DFT results

At the PET-OMat-S (machine-learned potential) level, Ta3TiMn8In4 (Pm-3m, cubic) shows a formation energy from the elements of 0.03 eV atom⁻¹.
At the vdW-DF-cx level, Sr3VN3 (Cmcm) (remark: doubtful: it includes the strain energy of another functional's geometry) shows a formation energy from the elements of -1.33 eV atom⁻¹.
At the MACE-MPA-0 (machine-learned potential) level, La2Ga2In2O (I4/mmm, tetragonal) shows a formation energy from the elements of -0.90 eV atom⁻¹.
At the PBEsol level, CoPSiO (Pmc21, orthorhombic) shows a formation energy from the elements of -0.82 eV atom⁻¹.